Q: What does transition-state theory on r²SCAN+rVV10 give for the reaction O-SiH(NMe2)(OH)* + H2O → O-SiH(OH)2* + HNMe2 (co-reactant's ligand exchange; following O-H* + SiH(NMe2)3 → O-SiH(NMe2)2* + HNMe2 and then O-SiH(NMe2)2* + H2O → O-SiH(NMe2)(OH)* + HNMe2; the grafted Si is bonded to one O of the surface) on SiO2(101) (α-cristobalite, 4.9 single silanols/nm²) (lateral cell size 1.63 nm²) (remark: this method missed its lab check on barriers; a higher saddle may lie on the way; the products lie above the transition state)?
A: The log10 of the rate constant of crossing the barrier in s⁻¹ (from the adsorbed state, 400 °C) is 6.0.